Q: What does transition-state theory on r2SCAN+rVV10 give for the reaction Si2H6(g) → SiH3* + SiH3* (dissociative adsorption) at the two atoms of the upper terrace's last dimer (bare Si and bare Si) on Si(001)-(2×1) with SB steps having rebonded edges and H passivation away from the reaction site (4.73 nm² simulation cell) (remark: this method missed its lab check on barriers)?
A: The log10 of the rate constant in s⁻¹ from the adsorbed state at 800 °C is 10.3.